PBE gives Ir1 Rh1 Si1 in #62 a mass per unit volume of 13.12 g/cc, a signed distance to the hull of all other phases (positive above) of 21 meV/atom, an atomisation energy per atom of 6.48 eV/atom and an electronic DOS g(E_F) of 0.62 per eV per atom.
r2SCAN predicts that Ac1 Ba2 Nb1 O6 in #14 has a mass per unit volume of 6.84 g/cc and an atomisation energy per atom of 6.35 eV/atom.
r2SCAN+U+rVV10 predicts that Ca4FeO5 in R-3m has a mass per unit volume of 3.84 g/cc.
r2SCAN+U predicts that F3 V1 in #167 has a mass per unit volume of 3.56 g/cc and a signed distance to the hull of all other phases (positive above) of -127 meV/atom. In the lab, it shows a density of 3.363 g/cm³ (292 K).
r2SCAN+rVV10 gives SrI2 in C2/m a mass per unit volume of 3.63 g/cc and an atomisation energy per atom of 3.52 eV/atom. Experimentally, SrI2 (Pbca) has a density of 4549 kg/m³, or 4.549 g/cm³ (298 K) and a cohesive energy of 234.3 kcal/mol, or 3.387 eV per atom (298 K).
r2SCAN+U gives MnSO4 in I-42m a mass per unit volume of 3.75 g/cc and a signed distance to the hull of all other phases (positive above) of 55 meV/atom. As measured, MnSO4 (α, Cmcm) has a density of 3.47 g/cm³ (X-ray density, from lattice constants).
r2SCAN gives Ca2 O7 V2 in #12 a mass per unit volume of 3.02 g/cc, a signed distance to the hull of all other phases (positive above) of -47 meV/atom and an atomisation energy per atom of 6.05 eV/atom.
r2SCAN predicts that Cu1 F5 Sb1 in #4 has a mass per unit volume of 4.22 g/cc, a signed distance to the hull of all other phases (positive above) of 26 meV/atom and an atomisation energy per atom of 3.73 eV/atom.
r2SCAN+U predicts that Fe4 La3 Nd1 O12 in #6 has a mass per unit volume of 6.67 g/cc and a signed distance to the hull of all other phases (positive above) of 1 meV/atom.
r2SCAN gives GdPd6Pb in Fm-3m a mass per unit volume of 12.17 g/cc, a signed distance to the hull of all other phases (positive above) of 19 meV/atom, an atomisation energy per atom of 4.50 eV/atom and an electronic DOS g(E_F) of 0.18 per eV per atom.
PBE predicts that Cs1 I1 in #139 has a mass per unit volume of 2.30 g/cc and an atomisation energy per atom of 2.54 eV/atom. Experimentally, Cs1 I1 (Pm-3m) has a cohesive energy of 2.68 eV per atom. Experimentally, Cs1 I1 (cubic, Pm-3m) has a density of 4.51 g/cm³ (298 K).
r2SCAN+rVV10 gives Cs2NaCmBr6 in #225 a mass per unit volume of 4.65 g/cc, a signed distance to the hull of all other phases (positive above) of -5 meV/atom and an atomisation energy per atom of 3.62 eV/atom.
r2SCAN gives Be1 K1 Sb1 in #194 a mass per unit volume of 3.39 g/cc, a signed distance to the hull of all other phases (positive above) of 23 meV/atom and an atomisation energy per atom of 2.76 eV/atom.
r2SCAN gives As2 Ba1 Ni1 Pd1 in #139 a mass per unit volume of 7.09 g/cc, an atomisation energy per atom of 4.09 eV/atom and an electronic DOS g(E_F) of 0.608 per eV per atom.
r2SCAN+U predicts that Fe2 Li1 O4 Rb1 in #28 has a mass per unit volume of 3.69 g/cc and a signed distance to the hull of all other phases (positive above) of 44 meV/atom.
r2SCAN predicts that Zr4Ru7Ge6 in Im-3m has a mass per unit volume of 9.30 g/cc, a signed distance to the hull of all other phases (positive above) of -9 meV/atom, an atomisation energy per atom of 5.98 eV/atom and an electronic DOS g(E_F) of 0.24 per eV per atom.
r2SCAN gives Ge7 Ni16 Zr6 in #225 a mass per unit volume of 8.56 g/cc, a signed distance to the hull of all other phases (positive above) of -29 meV/atom, an atomisation energy per atom of 5.28 eV/atom and an electronic DOS g(E_F) of 0.58 per eV per atom.
r2SCAN+rVV10 predicts that Cs2 F6 Na1 Tl1 in #225 has a mass per unit volume of 5.71 g/cc, a signed distance to the hull of all other phases (positive above) of -65 meV/atom and an atomisation energy per atom of 3.76 eV/atom.
r2SCAN predicts that Na1 O2 Tl1 in #141 has a mass per unit volume of 8.02 g/cc, a signed distance to the hull of all other phases (positive above) of 13 meV/atom and an atomisation energy per atom of 3.41 eV/atom.
PBE predicts that chalcopyrite LiInS2 in #122 has a mass per unit volume of 3.30 g/cc and an atomisation energy per atom of 3.46 eV/atom. In experiments on LiInS2 (orthorhombic, Pna21), the density is 3.54 g/cm³.
PBE gives Pd5In6 in P4/mmm a mass per unit volume of 9.56 g/cc, a signed distance to the hull of all other phases (positive above) of 27 meV/atom, an atomisation energy per atom of 3.41 eV/atom and an electronic DOS g(E_F) of 0.37 per eV per atom.
r2SCAN gives B1 Li1 O4 Si1 in #82 a mass per unit volume of 2.77 g/cc and an atomisation energy per atom of 6.17 eV/atom.
r2SCAN+rVV10 gives As1 Fe1 Na1 in #129 a mass per unit volume of 4.58 g/cc, a signed distance to the hull of all other phases (positive above) of -57 meV/atom and an atomisation energy per atom of 3.43 eV/atom.
r2SCAN+U gives Na1 Ni1 O2 in #13 a mass per unit volume of 4.81 g/cc and a signed distance to the hull of all other phases (positive above) of 13 meV/atom. In the lab, Na1 Ni1 O2 (monoclinic low-temperature form, C2/m) shows a density of 4.72 g/cm³.
r2SCAN gives Al1 Fe2 Sc4 Si3 in #8 a mass per unit volume of 3.93 g/cc and an electronic DOS g(E_F) of 0.421 per eV per atom.
r2SCAN+rVV10 predicts that Ag1 Sc1 Se2 in #166 (spin polarisation off) has a mass per unit volume of 4.98 g/cc and an atomisation energy per atom of 4.39 eV/atom. As measured, Ag1 Sc1 Se2 (orthorhombic, AgErSe2 type, P212121) has a density of 5.33 g/cm³ (X-ray density).
r2SCAN+rVV10 predicts that Be1 Mn1 Zr1 in #74 has a mass per unit volume of 5.72 g/cc, a signed distance to the hull of all other phases (positive above) of 78 meV/atom, an atomisation energy per atom of 4.56 eV/atom and an electronic DOS g(E_F) of 0.57 per eV per atom.
PBE gives Hf1 Ni1 P1 in #62 a mass per unit volume of 10.63 g/cc, a signed distance to the hull of all other phases (positive above) of -18 meV/atom, an atomisation energy per atom of 5.94 eV/atom and an electronic DOS g(E_F) of 0.49 per eV per atom.
r2SCAN+rVV10 gives Cl2 Cu1 in #88 a mass per unit volume of 3.56 g/cc, a signed distance to the hull of all other phases (positive above) of 23 meV/atom and an atomisation energy per atom of 3.03 eV/atom. Measurements on Cl2 Cu1 (C2/m) find a cohesive energy of 2.85 eV per atom (heats of formation). Measurements on Cl2 Cu1 (monoclinic, C2/m) find a density of 3.4 g/cm³ (298 K).
PBE predicts that Ca1 Mn2 O6 Ti1 in #146 has a mass per unit volume of 4.41 g/cc, a signed distance to the hull of all other phases (positive above) of 50 meV/atom and an atomisation energy per atom of 5.73 eV/atom.
r2SCAN predicts that MoPdP8 in P-31c has a mass per unit volume of 4.83 g/cc, a signed distance to the hull of all other phases (positive above) of 34 meV/atom, an atomisation energy per atom of 3.99 eV/atom and an electronic DOS g(E_F) of 0.08 per eV per atom.
rev-vdW-DF2 gives SbSeI in R-3m a mass per unit volume of 5.54 g/cc and a signed distance to the hull of all other phases (positive above) of 25 meV/atom. As measured, SbSeI (Pnma) has a density of 5.88 g/cm³ (298 K, X-ray).